Task: estimate the DFT (r2SCAN) result for rhombohedral yttrium(III) selenate (Y$_2$(SeO$_4$)$_3$) (space group R$\bar{3}$c).
Answer: electron density of states mass 0.70 m_e, effective density of conduction states at 300 K 1.5e+19 per cm³, distance to the next conduction band 0.26 eV, hole mass 11 m_e, hole density of states mass 9.2 m_e and effective density of valence states at 300 K 7e+20 per cm³

Q: What does DFT (r2SCAN) give for YZr2Cu (space group Immm)?
A: The electrons per atom (filled shells, Y 4d) is 2.2, the band centre from the Fermi level (filled shells, Y 4d) is -1.71 eV, the electrons per atom (filled shells, Zr 4d) is 3.1, the band centre from the Fermi level (filled shells, Zr 4d) is -1.33 eV, the electrons per atom (filled shells, Cu 3d) is 9.7 and the band centre from the Fermi level (filled shells, Cu 3d) is -3.23 eV.

Task: estimate the DFT (r2SCAN) result for orthorhombic Mg3 Ni2 Si3 (space group Cmcm).
Answer: electrons per atom (filled shells, Ni 3d) 9.0, band centre from the Fermi level (filled shells, Ni 3d) -2.57 eV, electrons per atom (filled shells, Si 3p) 3.6 and band centre from the Fermi level (filled shells, Si 3p) -3.55 eV

Q: What does DFT (r2SCAN) give for LuMn2Si2 (space group I4/mmm)?
A: The electrons per atom (filled shells, Si 3p) is 3.1 and the band centre from the Fermi level (filled shells, Si 3p) is -3.51 eV.